DFT results

## β-Si3N4 [P63/m], As on N's site, charge -3, spin 1/2, on the N site with 3 Si at a mean 1.74 Å, about C1 symmetry, nucleus: N with 3 Si at 1.70 to 1.82 Å, 4.11 Å from the atom with the most spin
DD-PBE0 on HSE06 geometries results
remark: this charge is never the stable one
isotropic ¹⁴N hyperfine coupling a: 17.9 MHz
axial ¹⁴N hyperfine coupling b (A∥ = a + 2b): 2.25 MHz
quadrupole coupling eQVzz/h of ¹⁴N: -2.25 MHz
net spin on the atom (in its Voronoi cell): 0.051 electrons

## sinoite (Si2N2O), vacancy–aluminum complex (V_O–Al_Si), charge 0, spin 1/2, about C1 symmetry, nucleus: N with 3 Si at 1.71 to 1.74 Å, 1.71 Å from the atom with the most spin, the 2nd highest in isotropic coupling's size of 3 such
r²SCAN on HSE06 geometries results
remark: this charge is never the stable one; in a test radical the isotropic part was over 25% off the all-electron value
isotropic ¹⁴N hyperfine coupling a: 20.4 MHz
axial ¹⁴N hyperfine coupling b (A∥ = a + 2b): 4.14 MHz